Simulation summary

Q: What does r2SCAN+rVV10 give for Cl6Hg3Te2Zr (space group P21/c)?
A: The bulk modulus is 22 GPa.

Task: estimate the r²SCAN result for ordered Mg0.5Zn0.5Te0.5Se0.5 (space group P3m1) (temperature: 300).
Answer: lattice thermal conductivity along c at 300 K by the Boltzmann equation in r2SCAN 10.92 W/(m K)